Relaxed structures from a DFT study of Sb on Si's site next to interstitial F in SiGe (F-43m); an ordered alloy

They can include metastable forms, forms that only their symmetry keeps from distorting, and reference structures, such as a clean host or a free molecule. Many lattices were held, and may come from another functional. Learned potentials proposed many of the starting structures, and made any amorphous part.

A supercell with the defect (1 F, 32 Ge, 1 Sb and 31 Si atoms), relaxed in r2SCAN:
65
Lattice="-0.0001 0 -11.0936 11.0935 0 0.0001 0 -11.0935 0" pbc="T T T"
Ge 8.348 -8.338 -11.055
Ge 5.547 -5.563 -11.083
Ge 11.071 -5.526 -11.087
Ge 2.779 -2.772 -11.063
Ge 0.009 -0.007 -11.086
Ge 2.754 -8.311 -10.975
Si 4.176 -1.342 -9.751
Si 1.37 -9.72 -9.66
Si 6.897 -9.725 -9.74
Si 4.167 -6.928 -9.664
Si 9.72 -6.929 -9.703
Si 1.379 -4.16 -9.702
Si 6.93 -4.153 -9.711
Si 9.698 -1.385 -9.708
Ge 5.54 -2.733 -8.36
Ge 8.298 -11.085 -8.339
Ge 5.564 -8.327 -8.313
Ge 11.073 -8.325 -8.309
Ge 2.77 -5.54 -8.316
Ge 8.339 -5.541 -8.339
Ge 11.091 -2.773 -8.32
Ge 2.779 -0.03 -8.321
Si 4.173 -9.738 -6.957
Si 1.367 -6.924 -6.95
Si 6.977 -6.937 -6.965
Si 4.141 -4.102 -6.991
Si 9.685 -9.712 -6.946
Si 9.711 -4.16 -6.933
Si 1.379 -1.391 -6.933
Si 6.93 -1.382 -6.94
Ge 5.67 -5.392 -5.7
Ge 2.675 -8.429 -5.643
Ge 2.771 -2.777 -5.553
Ge 8.339 -2.754 -5.552
Ge 11.071 -0.006 -5.566
Ge 8.338 -8.317 -5.547
Ge 11.089 -5.554 -5.538
Ge 5.548 -0.01 -5.53
Si 7.006 -9.751 -4.173
Sb 4.242 -6.916 -4.177
Si 1.367 -4.143 -4.169
Si 6.977 -4.128 -4.156
Si 4.167 -1.429 -4.165
Si 9.72 -1.39 -4.164
Si 1.357 -9.777 -4.144
Si 9.718 -6.946 -4.147
Ge 0 -8.335 -2.758
Ge 8.337 -5.546 -2.776
Ge 5.564 -2.78 -2.765
Ge 11.073 -2.784 -2.768
Ge 2.753 -0.118 -2.781
Ge 8.348 -0.038 -2.755
Ge 5.759 -8.44 -2.653
Ge 2.674 -5.449 -2.664
F 2.971 -8.494 -2.601
Si 3.969 -9.564 -1.53
Si 9.708 -9.715 -1.378
Si 4.173 -4.136 -1.355
Si 9.684 -4.147 -1.381
Si 1.37 -1.433 -1.372
Si 6.897 -1.353 -1.368
Si 1.357 -6.948 -1.316
Si 7.006 -6.92 -1.342
Ge 5.448 -10.994 -0.098
Ge 8.298 -2.753 -0.008

A supercell with the defect (1 F, 32 Ge, 1 Sb and 31 Si atoms), relaxed in HSE06:
65
Lattice="-0.0001 0 -11.0936 11.0935 0 0.0001 0 -11.0935 0" pbc="T T T"
Ge 8.346 -8.337 -11.054
Ge 5.547 -5.561 -11.083
Ge 11.074 -5.528 -11.089
Ge 2.779 -2.772 -11.062
Ge 0.007 -0.006 -11.087
Ge 2.754 -8.313 -10.977
Si 4.177 -1.341 -9.751
Si 1.369 -9.721 -9.661
Si 6.897 -9.725 -9.74
Si 4.167 -6.928 -9.665
Si 9.72 -6.928 -9.704
Si 1.379 -4.161 -9.702
Si 6.931 -4.153 -9.711
Si 9.698 -1.385 -9.708
Ge 5.542 -2.733 -8.36
Ge 8.299 -11.086 -8.338
Ge 5.564 -8.328 -8.314
Ge 11.074 -8.324 -8.309
Ge 2.771 -5.541 -8.316
Ge 8.339 -5.542 -8.338
Ge 11.092 -2.773 -8.32
Ge 2.779 -0.03 -8.32
Si 4.173 -9.737 -6.958
Si 6.976 -6.938 -6.965
Si 4.141 -4.103 -6.991
Si 9.685 -9.712 -6.946
Si 1.368 -6.924 -6.949
Si 9.711 -4.16 -6.933
Si 1.379 -1.391 -6.933
Si 6.931 -1.382 -6.94
Ge 5.669 -5.394 -5.698
Ge 2.679 -8.428 -5.639
Ge 2.771 -2.777 -5.552
Ge 8.34 -2.755 -5.551
Ge 11.074 -0.004 -5.564
Ge 8.338 -8.317 -5.546
Ge 11.09 -5.555 -5.538
Ge 5.547 -0.01 -5.531
Si 7.003 -9.751 -4.175
Sb 4.241 -6.915 -4.178
Si 1.368 -4.144 -4.169
Si 6.976 -4.128 -4.155
Si 4.167 -1.428 -4.166
Si 9.72 -1.389 -4.165
Si 1.359 -9.774 -4.142
Si 9.717 -6.945 -4.148
Ge -0.001 -8.335 -2.758
Ge 8.338 -5.547 -2.776
Ge 5.564 -2.779 -2.765
Ge 11.074 -2.784 -2.769
Ge 2.754 -0.117 -2.78
Ge 8.346 -0.038 -2.756
Ge 5.754 -8.438 -2.655
Ge 2.678 -5.453 -2.664
F 2.958 -8.494 -2.598
Si 3.966 -9.561 -1.532
Si 9.705 -9.714 -1.379
Si 4.173 -4.135 -1.355
Si 9.685 -4.147 -1.381
Si 1.369 -1.433 -1.371
Si 6.897 -1.353 -1.368
Si 1.359 -6.951 -1.319
Si 7.003 -6.918 -1.342
Ge 5.447 -10.993 -0.1
Ge 8.299 -2.754 -0.006

A supercell with the defect (1 F, 32 Ge, 1 Sb and 31 Si atoms), relaxed in PBEsol:
65
Lattice="-0.0001 0 -11.0936 11.0935 0 0.0001 0 -11.0935 0" pbc="T T T"
Ge 8.348 -8.338 -11.051
Ge 5.547 -5.562 -11.083
Ge 2.78 -2.772 -11.061
Ge 0.008 -0.005 -11.088
Ge 2.756 -8.314 -10.97
Si 4.179 -1.337 -9.755
Si 1.368 -9.722 -9.657
Si 6.896 -9.727 -9.74
Si 4.17 -6.927 -9.662
Si 9.725 -6.927 -9.705
Si 1.378 -4.16 -9.703
Si 6.93 -4.153 -9.711
Si 9.698 -1.385 -9.708
Ge 5.54 -2.731 -8.362
Ge 8.298 -11.087 -8.339
Ge 5.565 -8.329 -8.311
Ge 11.071 -8.324 -8.306
Ge 2.768 -5.54 -8.317
Ge 8.341 -5.542 -8.341
Ge 11.091 -2.773 -8.32
Ge 2.78 -0.032 -8.32
Si 4.172 -9.738 -6.957
Si 6.979 -6.938 -6.966
Si 4.135 -4.1 -6.994
Si 9.683 -9.714 -6.944
Si 1.367 -6.923 -6.949
Si 9.709 -4.159 -6.934
Si 1.378 -1.39 -6.933
Si 6.93 -1.383 -6.94
Ge 5.675 -5.384 -5.708
Ge 11.079 -11.092 -5.563
Ge 2.677 -8.426 -5.641
Ge 2.769 -2.776 -5.553
Ge 8.341 -2.752 -5.551
Ge 8.336 -8.317 -5.544
Ge 11.088 -5.553 -5.539
Ge 5.547 -0.009 -5.532
Si 7.004 -9.754 -4.173
Sb 4.252 -6.914 -4.178
Si 1.367 -4.144 -4.17
Si 6.979 -4.126 -4.155
Si 4.17 -1.431 -4.166
Si 9.725 -1.387 -4.167
Si 1.366 -9.771 -4.135
Si 9.717 -6.946 -4.147
Ge 11.09 -8.335 -2.758
Ge 8.335 -5.549 -2.776
Ge 5.565 -2.781 -2.764
Ge 11.071 -2.787 -2.769
Ge 2.755 -0.123 -2.779
Ge 8.348 -0.042 -2.755
Ge 2.676 -5.451 -2.666
F 2.94 -8.484 -2.609
Ge 5.755 -8.448 -2.646
Si 3.962 -9.567 -1.527
Si 9.703 -9.714 -1.379
Si 4.172 -4.135 -1.355
Si 9.682 -4.149 -1.38
Si 1.367 -1.437 -1.37
Si 6.896 -1.353 -1.367
Si 1.366 -6.958 -1.322
Si 7.004 -6.921 -1.339
Ge 5.446 -10.987 -0.106
Ge 11.079 -5.53 -0.001
Ge 8.298 -2.754 -0.007

A supercell with the defect (1 F, 32 Ge, 1 Sb and 31 Si atoms), relaxed in RPBE:
65
Lattice="-0.0001 0 -11.0936 11.0935 0 0.0001 0 -11.0935 0" pbc="T T T"
Ge 8.348 -8.337 -11.05
Ge 5.545 -5.561 -11.085
Ge 2.78 -2.772 -11.06
Ge 0.007 -0.004 -11.088
Ge 2.756 -8.315 -10.969
Si 4.179 -1.339 -9.753
Si 1.367 -9.724 -9.656
Si 6.898 -9.726 -9.738
Si 4.17 -6.927 -9.662
Si 9.725 -6.927 -9.705
Si 1.378 -4.16 -9.703
Si 6.93 -4.154 -9.711
Si 9.699 -1.385 -9.708
Ge 5.541 -2.73 -8.363
Ge 8.298 -11.087 -8.338
Ge 5.565 -8.328 -8.312
Ge 11.071 -8.324 -8.307
Ge 2.768 -5.541 -8.317
Ge 8.341 -5.541 -8.342
Ge 11.091 -2.773 -8.32
Ge 2.78 -0.033 -8.32
Si 4.172 -9.738 -6.958
Si 1.366 -6.922 -6.95
Si 6.98 -6.939 -6.968
Si 4.135 -4.097 -6.996
Si 9.682 -9.712 -6.945
Si 9.71 -4.159 -6.934
Si 1.378 -1.391 -6.933
Si 6.93 -1.382 -6.939
Ge 5.681 -5.378 -5.715
Ge 2.674 -8.428 -5.645
Ge 2.768 -2.776 -5.552
Ge 8.342 -2.751 -5.552
Ge 11.076 0 -5.565
Ge 8.335 -8.316 -5.544
Ge 11.087 -5.553 -5.539
Ge 5.546 -0.009 -5.532
Si 7.004 -9.755 -4.174
Sb 4.256 -6.908 -4.184
Si 1.366 -4.143 -4.171
Si 6.981 -4.125 -4.155
Si 4.17 -1.431 -4.166
Si 9.725 -1.387 -4.167
Si 1.362 -9.773 -4.138
Si 9.716 -6.946 -4.147
Ge 11.087 -8.334 -2.758
Ge 8.335 -5.549 -2.777
Ge 5.565 -2.781 -2.765
Ge 11.071 -2.785 -2.769
Ge 2.755 -0.123 -2.778
Ge 8.347 -0.042 -2.756
Ge 2.673 -5.448 -2.664
F 2.936 -8.481 -2.612
Ge 5.757 -8.45 -2.644
Si 3.976 -9.582 -1.511
Si 9.702 -9.714 -1.379
Si 4.172 -4.134 -1.355
Si 9.682 -4.148 -1.381
Si 1.367 -1.437 -1.369
Si 6.898 -1.356 -1.367
Si 1.362 -6.956 -1.319
Si 7.004 -6.92 -1.338
Ge 5.452 -10.994 -0.099
Ge 11.076 -5.528 0
Ge 8.298 -2.755 -0.006
